## sulfurous anhydride [I41/amd]
rev-vdW-DF2 results
structural energy difference relative to the Aea2 form: 1039 meV/atom